Simulation summary

We ran LAK on r2SCAN geometries on an In atom (bonded to 4 O and 1 H; to 5 O without the defect; 1.74 Å from the defect) at an O vacancy holding one H (charge +1; as H on metal; the missing O was bonded to 1 In, 1 Ga and 1 Zn; nearest metals In at 1.7 Å, Ga at 2.1 Å, Zn at 2.2 Å, Zn at 2.8 Å and Ga at 3.0 Å) in a-InGaZnO$_4$ obtained at a quenching rate of 3 K ps⁻¹ (remark: such values missed their lab check, which had only other elements; a learned potential made the glass) and found that its indium-115 quadrupolar coupling C_Q is 347 MHz.